With DFT (r2SCAN), we obtain for Ca$_{3}$NiSn$_{3}$ (C2/m) a volume of 26.2 Å³/atom.

Calculations on La$_{2}$CuFeO$_{6}$ (C2/m) with r2SCAN+U yield a magnetic moment of 0.30 μB/atom.